First-principles data

Crystal, System, Method, Remark, Lowest harmonic frequency in the band [cm^-1], max. harmonic freq. in the band [cm^-1]
α-cristobalite SiO2(101) with 4.9 single silanols per nm², "band of the antisymmetric deformation of CH3 bonded to Al (4 modes per cell) at the reacting site after the step O-SiMe3* + AlMe3 → O-AlMe2* + SiMe4 (earlier: SiMe3(NMe2) binds at O-H and loses NMe2 as HNMe2), 1.6 nm² cell", r²SCAN+rVV10, such values missed their lab check in r2SCAN+rVV10; the product may have lower forms, 1451, 1467